Computed values

Within rev-vdW-DF2, the BF3 adsorption complex on clean Mo(110) (intact molecule, surface coverage 0.89 nm^-2) is found to have a shortest B(adsorbate)-Mo(surface) bond length of 2.48 Å.